Computed values

P42/mnm MgF2(110) on Fd-3m C(110), fit 3 by r²SCAN+rVV10 with HSE06 band edges -> band offset VBM(film) − VBM(substrate) -4.41 eV